First-principles data

Q: What does PBEsol ΔSCF on r2SCAN+rVV10 geometries give for a surface Co atom (bonded to 9 Co, and to Ta of the adsorbate; 0.1 Å below the adsorbate-free surface's top heavy atom) beside intact adsorbed TaCl5 on uncovered (0001) face of cobalt (at a coverage of 1.19/nm²) (remark: its lab check passed, but had no case like this; its calibration, in a metal, may not carry over; about the mean of a spin-split line)?
A: The EB(Co 2p3/2) (EF = 0, calibrated to one experimental line) is 778.34 eV.